First-principles data

Calculations on Sn (tin) [I41/amd] (white-tin-type structure, in tension along [001], other stresses relaxed) with r²SCAN (remark: past the first instability in r2SCAN) yield a bond length d of the most stretched Sn–Sn pair at a tensile strain of 20% of 3.830 angstrom.